Sc3AsSe2 (C2/m), (010) surface, 17.2 Å film by vdW-DF2 (remark: doubtful: it includes the strain energy of another functional's geometry) => surface energy per unit area 1.0 J m⁻²
BiGaO$_3$ (P-1, triclinic), neutral O self-interstitial, 30-atom cell by r²SCAN => largest host-atom relaxation distance 0.347 Å
CaLa$_2$Ru (C2/m, monoclinic), (100) surface plane, 6.3 Å film by rev-vdW-DF2 => density of states N(E) averaged over approximately E$_F$ ± 0.2 eV 0.764 states/eV per atom
TaNbGe (Pnma, orthorhombic), (001) surface plane, 4.2 Å film by HSE06 (remark: doubtful: it includes the strain energy of another functional's geometry) => surface energy per unit area 2.4 J m⁻²
PtCu$_4$, film, in (001) orientation,, about 7 Å thick, with Co for the outermost Cu by HSE06 => magnetic moment 0.9 Bohr magnetons per atom
Ti$_5$AlPb$_2$ (I4/mcm, tetragonal), (101) surface plane, 4.6 Å film by PBEsol => surface energy per unit area 1.6 J m⁻²
Sc$_6$WSb$_2$ (P-62m, hexagonal), (10-10) surface plane, 19.6 Å film by HSE06 => work function φ 2.9 eV
FeCoAl$_2$, film, in (110) orientation,, about 8 Å thick, with Ni for the outermost Co by PBEsol => work function φ 4.8 eV
aluminium tetraoxycarbide (Al$_4$CO$_4$) (Cmc2$_1$, orthorhombic) by r²SCAN => calculated largest eigenvalue gap in the neighborhood of the Fermi level 4.341 eV, calculated occupied-unoccupied gap 4.341 eV
Au2ZnGa2 (P63/mmc), Cu substituting for Au, 1 in 12 by r2SCAN+SOC => energy of substitution 0.6 eV
SrCuBiS$_3$ (P2$_1$/m, monoclinic), (010) surface plane, 5.9 Å film by PBEsol+D3(BJ) => electron affinity (EA) 3.6 eV
Sc$_4$Rh$_2$Ga (R-3m, rhombohedral) by PBEsol (remark: without LO-TO splitting) => ω$_{max}$(Γ) 253 1/cm
ZrNiGe (P6$_3$mc, hexagonal), (11-20) surface plane, 4.1 Å film by r2SCAN+rVV10 => density of states N(E) averaged over approximately E$_F$ ± 0.2 eV 0.499 states/eV per atom
Ta$_3$WCo$_8$ (P3m1, trigonal), neutral vacancy on the Ta sublattice (next to 12 Co and 4 Ta), 36-atom cell by PBEsol => average outward relaxation of the first-neighbor shell around the defect -0.035 Å, largest host-atom relaxation distance 0.270 Å
europous iodide (EuI$_2$) (P2$_1$/c, monoclinic), (001) surface plane, 7.7 Å film by PBEsol+SOC => magnetic moment 2.3 Bohr magnetons per atom
Ag$_3$SiTe$_4$ (I-42m, tetragonal) by OFR2 => density of states N(E) averaged over approximately E$_F$ ± 0.4 eV 0.509 states/eV per atom
ScFe$_4$P$_2$ (P4$_2$/mnm, tetragonal), (001) surface plane, 3.5 Å film by PBEsol => surface energy per unit area 2.7 J m⁻²
Ba$_2$YbBiO$_6$ (R-3, rhombohedral) by PBEsol => density of states N(E) averaged over approximately E$_F$ ± 0.4 eV 1.540 states/eV per atom
InGa$_3$Al$_2$P$_6$ (C2, monoclinic), (100) surface plane, 17.6 Å film by PBEsol => surface energy per unit area 0.9 J m⁻²
Ge$_4$S$_2$SeTe (R3m, rhombohedral) by r²SCAN => length of lattice vector a 3.914 Å, lattice parameter c 42.42 Å
tetragonal tungstia (P4/ncc, tetragonal) by M08-HX => calculated largest eigenvalue gap in the neighborhood of the Fermi level 5.224 eV, calculated occupied-unoccupied gap 5.224 eV; vs measured: WO3 (P21/c): band gap 2.6 eV (bulk)
Ba$_2$Zn$_3$In$_4$Ga (C222, orthorhombic) by LDA => density of states N(E) averaged over approximately E$_F$ ± 0.4 eV 0.377 states/eV per atom
KAg2VO4 (I-42m) by mBEEF (remark: doubtful) => CBM effective mass 1.01 m_0
In$_3$NSb$_2$ (I-4m2, tetragonal), (100) surface plane, 4.2 Å film by r2SCAN+D3(BJ)-ATM => surface energy per unit area 0.4 J m⁻²
Mg2Hf2Pt3 (R3m), Cd substituting for Mg (13-fold site), 1 in 8 by r2SCAN+SOC => density of states N(E) averaged over approximately E$_F$ ± 0.4 eV 0.317 states/eV per atom
Hf$_5$ZnSb$_3$ (P6$_3$/mcm, hexagonal), In incorporated on the Sb sublattice, 8.33% In by r²SCAN => length of lattice vector a 8.561 Å, lattice parameter c 5.751 Å, average bond length at the dopant site (9 nearest neighbors) 3.019 Å, per-atom volume change ΔV/V$_0$ 0.146 %
Mg4PtPdGe2, (11-20) film, about 9 Å thick, with Hg for the outermost Mg by AM05 => calculated electronic band gap 0.0 eV
CsSnTe$_2$S (P-1, triclinic), Sb incorporated on the S sublattice, 1 in 6 by PBEsol+D3 (remark: doubtful: it includes the strain energy of another functional's geometry) => energy of substitution 2.0 eV
K2NiF4-type calcium orthosilicate, Pd incorporated on the Ca sublattice, 10% Pd by PBEsol+SOC => net magnetic moment of the simulation cell (spin only) 1.982 Bohr magnetons, largest local spin magnetic moment μ$_{spin}$ 1.198 Bohr magnetons, maximum on-site orbital magnetic moment (absolute value) 0.224 Bohr magnetons
Cd$_3$MgZn$_2$Se$_5$Te (Cm, monoclinic) by PBEsol => formation energy per atom -0.7 eV atom⁻¹
CaY2O2 (I4/mmm), (100) surface, 5.8 Å film by HSE06 => work function φ 2.4 eV
Y$_3$Fe$_4$Si$_4$ (I-42m, tetragonal) by LDA => density of states N(E) averaged over approximately E$_F$ ± 0.4 eV 0.868 states/eV per atom